| Formula | Case | Functional | Remark | Result |
|---|---|---|---|---|
| gaseous Hf(EtCp)(NMe2) | name: (dimethylamido)(ethylcyclopentadienyl)hafnium | binary-encounter-Bethe (BEB) theory on G0W0 levels//ωB97X-D3(BJ) | not checked against measurements; spin-contaminated | total electron ionization (EI) cross-section maximum 33.6 Å²; electron energy at which the ionization cross section peaks 67 eV |
| gaseous ClF | name: chlorine monofluoride | binary-encounter-Bethe (BEB) theory on Hartree-Fock orbitals with an ωB97M-V threshold | this method missed its lab check | total electron ionization (EI) cross-section maximum 4.04 Å² |
| gaseous SbH2(SiMe3) | name: dihydrido(trimethylsilyl)antimony | binary-encounter-Bethe (BEB) theory on G0W0 levels//ωB97X-D3(BJ) | this method missed its lab check | total electron ionization (EI) cross-section maximum 19.3 Å² |
| gaseous AlH3(CO) | name: carbonyltrihydridoaluminium | binary-encounter-Bethe (BEB) theory on Hartree-Fock orbitals with an ωB97M-V threshold | this method missed its lab check | total electron ionization (EI) cross-section maximum 7.02 Å² |
| gaseous La(OAc)3 | name: tris(acetato)lanthanum | binary-encounter-Bethe (BEB) theory on Hartree-Fock orbitals with an ωB97M-V threshold | not checked against measurements | total electron ionization (EI) cross-section maximum 25.3 Å²; electron energy at which the ionization cross section peaks 90 eV |
| gaseous TeCl | name: tellurium monochloride | binary-encounter-Bethe (BEB) theory on G0W0 levels//ωB97X-D3(BJ) | this method missed its lab check | total electron ionization (EI) cross-section maximum 9.08 Å² |
| gaseous C2F5Cl | name: chloropentafluoroethane | binary-encounter-Bethe (BEB) theory on G0W0 levels//ωB97X-D3(BJ) | this method missed its lab check | total electron ionization (EI) cross-section maximum 11.4 Å² |
| gaseous CHI2 | name: diiodomethyl radical | binary-encounter-Bethe (BEB) theory on Hartree-Fock orbitals with an ωB97M-V threshold | this method missed its lab check | total electron ionization (EI) cross-section maximum 12.6 Å² |
| gaseous Si(vinyl)2 | name: divinylsilicon | binary-encounter-Bethe (BEB) theory on G0W0 levels//ωB97X-D3(BJ) | this method missed its lab check | total electron ionization (EI) cross-section maximum 14.5 Å² |
| gaseous AlH(NH3) | name: amminehydridoaluminium | binary-encounter-Bethe (BEB) theory on Hartree-Fock orbitals with an ωB97M-V threshold | this method missed its lab check | total electron ionization (EI) cross-section maximum 8.20 Å² |
| gaseous nBu | name: butyl radical | binary-encounter-Bethe (BEB) theory on G0W0 levels//ωB97X-D3(BJ) | this method missed its lab check | total electron ionization (EI) cross-section maximum 11.9 Å² |
| gaseous CrF4 | name: chromium tetrafluoride | binary-encounter-Bethe (BEB) theory on G0W0 levels//ωB97X-D3(BJ) | not checked against measurements | total electron ionization (EI) cross-section maximum 7.86 Å²; electron energy at which the ionization cross section peaks 121 eV |
| gaseous SiMe2I2 | name: diiododimethylsilane | binary-encounter-Bethe (BEB) theory on Hartree-Fock orbitals with an ωB97M-V threshold | this method missed its lab check | total electron ionization (EI) cross-section maximum 18.9 Å² |
| gaseous MgCp(NHMe) | name: (cyclopentadienyl)(methylamido)magnesium | binary-encounter-Bethe (BEB) theory on G0W0 levels//ωB97X-D3(BJ) | this method missed its lab check | total electron ionization (EI) cross-section maximum 20.8 Å² |
| gaseous c-C2H4O | name: ethylene oxide | binary-encounter-Bethe (BEB) theory on G0W0 levels//ωB97X-D3(BJ) | this method missed its lab check | total electron ionization (EI) cross-section maximum 6.79 Å² |
| gaseous Si(NH2)4 | name: tetraaminosilane | binary-encounter-Bethe (BEB) theory on G0W0 levels//ωB97X-D3(BJ) | this method missed its lab check | total electron ionization (EI) cross-section maximum 14.5 Å² |
| gaseous SiH2(NHtBu) | name: (tert-butylamido)dihydridosilicon | binary-encounter-Bethe (BEB) theory on G0W0 levels//ωB97X-D3(BJ) | this method missed its lab check | total electron ionization (EI) cross-section maximum 18.5 Å² |
| gaseous AlH2(NiPr2) | name: (diisopropylamido)dihydridoaluminium | binary-encounter-Bethe (BEB) theory on G0W0 levels//ωB97X-D3(BJ) | this method missed its lab check | total electron ionization (EI) cross-section maximum 24.0 Å² |
| gaseous SeMe(NiPr2) | name: (diisopropylamido)(methyl)selenium | binary-encounter-Bethe (BEB) theory on G0W0 levels//ωB97X-D3(BJ) | this method missed its lab check | total electron ionization (EI) cross-section maximum 28.4 Å² |